First-principles data

Ni2ZrGe [Cmcm]; r2SCAN; ratio of absorption cross-section to particle volume for a small sphere suspended in water at wavelengths of 400 to 700 nm 14 μm²/μm³; ratio of absorption cross-section to particle volume for a small sphere suspended in water at wavelengths of 700 to 1350 nm 4.3 μm²/μm³
Pt₃Zn₇ [C2/m]; r2SCAN; ratio of absorption cross-section to particle volume for a small sphere suspended in water at wavelengths of 400 to 700 nm 23 μm²/μm³; ratio of absorption cross-section to particle volume for a small sphere suspended in water at wavelengths of 700 to 1350 nm 2.8 μm²/μm³